Calculated properties

Si-I, complex formed by substitutional Te and substitutional Se, charge +1, spin 1/2, about C3v symmetry, nucleus: Se with 3 Si at 2.41 to 2.42 Å, part of the defect, 2.41 Å from the atom with the most spin
functional: DD-PBE0 on HSE06 geometries
remark: probably depends on the cell's size; sensitive to the k-mesh
atomic spin population (Voronoi partitioning): 0.030 electrons

a-Ga-Zn-O (cation ratio Ga:Zn = 1:1), O atom (bonded to 2 Ga and 1 Zn; 3.05 Å from the defect) at an O vacancy (charge 0; the missing O was bonded to 1 Ga and 3 Zn; nearest metals Zn at 1.6 Å, Zn at 1.6 Å, Zn at 1.9 Å, Ga at 2.2 Å and Ga at 3.2 Å)
functional: r2SCAN
remark: not checked against measurements; a learned potential made the glass; with the core hole its sign may differ
initial-state oxygen 1s core-electron binding energy minus its mean value in the film without defects: -0.63 eV
defect-induced initial-state shift in the O 1s binding energy of the same atom: 0.21 eV

surface step W(CH3)Br4* + H* → WBr4* + CH4* on the (110) face of tungsten
functional: rev-vdW-DF2
remark: this method puts whole depositions too far uphill
ΔE<sub>rxn</sub> (species adsorbed separately): -0.05 eV

pristine Cu(111) after an uptake of 6.1 O atoms nm⁻², recoil ejection of O from the surface, outward normal impulse on an outermost oxygen atom bound to the surface via 3 copper neighbors, recoil energy 4.79 eV, one trajectory in a 0.66 nm² simulation cell at 0 K
functional: r2SCAN molecular dynamics
O rise (t = 7.44 fs): 0.53 Å
O rise (t = 17.3 fs): 1.06 Å
O rise (t = 31.3 fs): 1.58 Å
O rise (t = 49.21 fs): 2.04 Å
O rise (t = 76.21 fs): 2.54 Å

zinc-blende SiC, Cr substitutional on C, Q = +2 e, N<sub>unpaired</sub> = 2, Cr shifted off the lattice site (quasi-interstitial with adjacent vacancy), free-carrier scattering omitted, N<sub>defect</sub> = 1 x 10^20 cm^-3
functional: r2SCAN + T-matrix and Boltzmann transport
remark: this method missed its lab check on dopants that give free carriers; the defect's scattering is probably a little low; leaves out scattering by the defect's spin or reorientation; may not be converged in the phonon mesh; rough, as a distortion around the defect is nearly unstable; the force constants are rough
lattice thermal conductivity at 300 K with a boundary scattering length of 20 nm: 24.1 W m-1 K-1
lattice thermal conductivity at 300 K with a boundary scattering length of 100 nm: 42.9 W m-1 K-1
lattice thermal conductivity at 300 K with a boundary scattering length of 1000 nm: 60.6 W m-1 K-1

HfO2 (space group Pca21), Ti on Hf's site next to interstitial H, charge +2, spin 1/2, about C1 symmetry, nucleus: Hf with 7 O at 2.11 to 2.22 Å, 2.16 Å from the atom with the most spin
functional: HSE06
remark: the electron may be partly the host's own
atomic spin population (Voronoi partitioning): -0.006 electrons
l = 1 component of the spin population in the atom's PAW sphere: -0.001 electrons
N<sub>d</sub>↑ − N<sub>d</sub>↓ in the atom's PAW sphere: -0.006 electrons

Al<sub>3</sub>Ru<sub>2</sub> (space group I4/mmm), diffusion of interstitial S, direction of maximum diffusivity, which lies in the (001) plane
functional: r2SCAN+rVV10 + harmonic transition-state theory on rescaled r2SCAN geometries and vibrations
remark: not checked against measurements; most of the impurity would be trapped at vacancies, so a measured diffusivity would be lower
log₁₀ D (D in m²/s) at 100 °C: -38.3
log₁₀ D (D in m²/s) at 400 °C: -24.1
log₁₀ D (D in m²/s) at 800 °C: -17.5
Arrhenius activation energy E<sub>a</sub> of diffusion at 400 °C: 2.36 eV
base-10 logarithm of the Arrhenius prefactor for diffusion in m²/s at 400 °C: -6.4

bare α-quartz SiO<sub>2</sub>(0001) closed by siloxane bridges, etch step (*O)SiF3 + Cl2(g) → *OCl + SiClF3(g) (Cl2 breaking the last Si-O back bond; once the site has reacted with 3 HF), A<sub>cell</sub> = 1.44 nm²
functional: rev-vdW-DF2//r2SCAN+rVV10
remark: r2SCAN+rVV10 missed its lab check on barriers; a lower path may exist
energy barrier from the adsorbed reactants to the transition state: 2.49 eV
barrier height relative to the separated reactants: 2.27 eV
E<sub>a</sub>,rev (from adsorbed products): 1.24 eV
ΔE<sub>overall</sub> (maximum of later-state minus earlier-state energy, incl. desorption): 2.49 eV

S on the Cu site at the (112)[1-10] symmetric tilt grain boundary in θ-CuAl<sub>2</sub>, 1 solute atom per 0.83 nm²
functional: RPBE
remark: not checked against measurements; the solute relaxes over 1 Å off that site
segregation energy from its most stable form, off the lattice sites beside an empty Cu site, in bulk CuAl2 (negative if bound) (most stable site): -0.90 eV

hexagonal GeO<sub>2</sub>, complex formed by the O vacancy and an Y substitutional on Ge, charge 0, spin 1/2, about C1 symmetry, nucleus: O with 2 Ge at 1.74 to 1.76 Å, 3.36 Å from the atom with the most spin
functional: HSE06
remark: this charge is never the stable one
a<sub>iso</sub>(¹⁷O): -7.89 MHz
anisotropic ¹⁷O hyperfine coupling constant b (A∥ = a + 2b): -2.34 MHz
¹⁷O quadrupole coupling constant: -7.51 MHz
quadrupole asymmetry parameter: 0.52
atomic spin population (Voronoi partitioning): 0.021 electrons
N<sub>s</sub>↑ − N<sub>s</sub>↓ in the atom's PAW sphere: 0.001 electrons

wurtzite GaN (space group P6<sub>3</sub>mc), complex formed by the F interstitial and a Mg substitutional on Ga, charge 0, Cs symmetry, local vibrational mode: the 6th highest of 6, in a phonon gap
functional: r2SCAN
remark: its lab check passed, but had no case like this
harmonic isotopic frequency shift on replacing ²⁴Mg with ²⁶Mg at the defect's Mg site: -5.8 cm^-1

clean AlN(10-10), Si atom (in Cl3Si; bonded to 3 Cl, and to Al of the surface) of the adsorbed product of the step Si2Cl6 → SiCl3* + SiCl3* (SiCl3 = trichlorosilyl), adsorption density 1.08 nm⁻²
functional: PBEsol ΔSCF on r2SCAN+rVV10 geometries
remark: its lab check passed, but had no case like this; the product may have lower forms
Si 2p3/2 BE (vs. E<sub>vac</sub> of the adsorbate-free surface, one-point calibration to experiment): 107.14 eV